Calculated properties

Formula & Space group & Case & Theory & Remark & Seebeck coefficient S at T = 300 K and doping concentration 1e+18 cm⁻³ [μV K⁻¹] & Seebeck coefficient S at T = 300 K and doping concentration 1e+19 cm⁻³ [μV K⁻¹] & Seebeck coefficient S at T = 300 K and doping concentration 1e+20 cm⁻³ [μV K⁻¹] & Seebeck coefficient S at T = 300 K and doping concentration 1e+21 cm⁻³ [μV K⁻¹] \\
\hline
AlF3 & Pm-3m & holes & HSE06+SOC & - & 797 & 598 & 400 & 204 \\
AsFO & No. 9 & holes & HSE06+SOC & - & 660 & 462 & 264 & 83 \\
OSb$_2$Te$_2$ & No. 12 & holes & r²SCAN+SOC & The undoped crystal's own electrons and holes change the coefficient by 10 μV/K or more up to 10¹⁹ per cm³ at 300 K, up to 10²⁰ at 600 K and up to 10²⁰ at 900 K, and the second set's often at heavier doping and lower temperature too. Those values, of which some even have their sign reversed, hang on the gap, and on giving electrons and holes the same relaxation time. r2SCAN usually makes a gap too narrow. HSE06 gives these bands a gap of 0.35 eV & -1 & 342 & 200 & 45 \\
ZnC$_4$N$_2$H$_4$I$_2$ & No. 11 & free carriers (electrons) & HSE06+SOC & - & -670 & -472 & -276 & -96 \\